Simulation summary

[PBEsol] Ag2CuIn in #156, (11-20)-oriented surface, 6.0 Å thick: work function = 4.3 eV
[PBEsol] LaLuO8Ta2 in #5, neutral native Ta interstitial, 24 atoms per supercell: calculated widest gap near the Fermi level = 2.518 eV, calculated gap between filled and empty levels = 0.055 eV